compound	symmetry	theory	mean density of states in a window of roughly ±0.2 eV centred on E_F [states/eV per atom]
Ti3WNi2 intermetallic	P4/mmm	LDA	1.216